When a 2D slab of Cl1 Hf1 I1 P2 Zr1 is calculated with MACE-MPA-0+D3(BJ) (machine-learned potential), the energy of mixing from HfZrP2Cl2 and HfZrP2I2 as such sheets is 8.770 meV/atom.
We ran DFT (PBEsol) on trigonal S1 Se1 V1 in P3m1, No. 156 (remark: doubtful: it includes the strain energy of another functional's geometry) and found that its formation energy is -0.84 eV/atom.
We ran PBE+D3(BJ) on the neutral point defect V(Mo) in hexagonal Mo1 Nb1 Se4 in P-6m2, No. 187 (pure-element reservoirs, 24-atom supercell) and found that its formation energy is 4.97 eV.
When the neutral point defect V(P) in rhombohedral B2 N1 P1 in R3m, No. 160 (52 atoms per supercell) is calculated with DFT-LDA, the largest spin moment on one atom is 0.807 μB.